Calculated properties

With a mean-field microkinetic model on RPBE//rev-vdW-DF2 (worse than guessing on published processes), we obtain for thermal ALD of NiSi on Ni/Si-terminated NiSi(111) using NiCl2(tmeda) followed by SiH3Cl (doses: 10 Pa for 2 s then 100 Pa for 10 s, with 5 s purges, tmeda: tetramethylethylenediamine) (remark: this model missed its lab check; growth from the precursor alone may be false; the model has no sink for the precursor's carbon, so any that stays limits growth; some by-products' volatility is assumed; the precursor may be bound too weakly, as this method favours another spin; self-limited growth, off the film's composition) a net Ni deposition per ALD cycle at 300 °C of 0.18 atoms/nm², a net Si deposition per ALD cycle at 300 °C of 0.090 atoms/nm², a net Ni deposition per ALD cycle at 400 °C of 0.90 atoms/nm² and a net Si deposition per ALD cycle at 400 °C of 0.44 atoms/nm².
With a mean-field microkinetic model on r2SCAN+rVV10//rev-vdW-DF2 (worse than guessing on published processes), we obtain for thermal ALD of Ni2Si on Ni-terminated δ-Ni2Si(100) (axes b < a < c) from Ni(iPr-amd)2, then SiH3N(CH3)2 (doses: 10 Pa for 2 s then 100 Pa for 10 s, with 5 s purges, iPr-amd: N,N'-diisopropylacetamidinate) (remark: this model missed its lab check; growth from the precursor alone may be false; the model has no sink for the precursor's carbon, so any that stays limits growth; saturation is unsure, as dense layers rebuild the surface; no growth of Ni2Si, with solid C favoured; that may be false, as this functional puts deposition too far uphill) a net Ni deposition per ALD cycle at 100 °C of 0.00 atoms/nm² and a net Si deposition per ALD cycle at 100 °C of 0.00 atoms/nm².
With a mean-field microkinetic model on optB88-vdW//rev-vdW-DF2 (worse than guessing on published processes), we obtain for NiSi2-on-NiSi2(111) thermal ALD (Si termination, Ni(iPr-dad)2 precursor, then SiH4 reactant) (doses: 10 Pa for 2 s then 100 Pa for 10 s, with 5 s purges, iPr-dad: 1,4-diisopropyl-1,4-diazabutadiene) (remark: this model missed its lab check; growth from the precursor alone may be false; the model has no sink for the precursor's carbon, so any that stays limits growth; unlimited, CVD-like growth from an endless supply of gas, with solid C favoured) a net Ni deposition per ALD cycle at 400 °C of 1.0 atoms/nm² and a net Si deposition per ALD cycle at 400 °C of 1.4 atoms/nm².